DFT results

monoclinic Sb2O2(SO4) [C2/c]
functional: HSE06
calculated E_g (direct): 5.17 eV